First-principles data

Formula & Method & Remark & E$_{TS}$ − E$_{IS}$, with the reactants adsorbed separately as the initial state [eV] \\
\hline
cyclo[C(CHCH$_{2}$)CHCHCHCH](ads) + O(ads) → cyclo[C(CHCH)CHCHCHCH](ads) + OH(ads) on Rh(211) & rev-vdW-DF2 & this method missed its lab check & 1.13 \\
step in which adsorbed CH$_{2}$CCHCCH$_{2}$ and adsorbed O react to give adsorbed CH$_{2}$CCHCCH and adsorbed OH on Mo(111) & RPBE//rev-vdW-DF2 & - & 1.22 \\
the reaction AlCl* + H* → Al* + HCl* on Al-terminated Al3Ta(110) & r2SCAN+rVV10//rev-vdW-DF2 & the same calculation in rev-vdW-DF2 missed its lab check; probably too high; only an estimate, as no saddle converged & 1.18 \\
the reaction AlH(CH3)2F* + IrF5* → Al(CH3)2F* + IrHF5* on Al/Ir-terminated IrAl(110) & optB88-vdW//rev-vdW-DF2 & the same calculation in rev-vdW-DF2 missed its lab check; a bond is so stretched that an adsorbate may be little more than its pieces; only an estimate, as no saddle converged; the top lies below the separated reactants or products & 0.71 \\